Calculated properties

Li2SnCl6 in P-31c, no. 163 by r2SCAN → net moment 0.00 μB per atom
MgNi3 in Pm-3m, no. 221, double counting: fixed, kelvin: 600 by PBEsol+DMFT at 600 K with a fixed double counting → magnetic ions' share of the states at the poorer edge of the gap by DMFT, taken as 0 if there is no gap or a wide band sets it 0.0 %
CrO(OH) in P2_13, no. 198 by r2SCAN+rVV10 → net moment 0.75 μB per atom
HfOSe in P4/nmm, no. 129 by r2SCAN → volume 14.8 Å³ per atom
Ti3Ni4Al in P4/mmm by PBE → shear modulus 36 GPa, Young's modulus 100 GPa
LiTl2AgTe2 in P-4m2, no. 115, gap: HSE06, wavelength: 589, thickness: 500 by r2SCAN+rVV10 with independent particles and HSE06's gap, where absorption reaches 1 per μm (remark: by direct transitions alone, 0.85 eV above the indirect gap) → photon energy at which absorption reaches 1 per μm 1.89 eV
RbNaCu2O4 in P2_1/m, no. 11 by r2SCAN+rVV10 → density 3.93 g/cm³, energy above competing phases 49 meV/atom, cohesive energy 3.83 eV/atom
Ti2Br in R-3m, no. 166 by HSE06+D3 → volume 18.1 Å³ per atom
EuPtAlSn in Cmc21 by r2SCAN → bulk modulus 67 GPa
Cs5Pb2F9 in R32 by r2SCAN → energy above competing phases 23 meV/atom
CdAl4Sb4S in R3m by HSE06 → calculated least direct gap 1.35 eV
Na2MoO4 in I-42d, no. 122 by r2SCAN → net moment 0.00 μB per atom